We ran ωB97X-D3(BJ) on gaseous MnBr(CO)4⁻ (doublet, anion of: bromotetracarbonylmanganese) and found that its largest C–Mn–C bond angle is 175 degrees.